{"compound": "Al2Ga6NP7", "space_group": "Pm", "system": "neutral vacant Ga site (site 4 of 6), 32-atom cell, chemical potentials of the pure elements", "method": "DFT-PBEsol", "remark": "doubtful", "E_f [eV]": 4.46}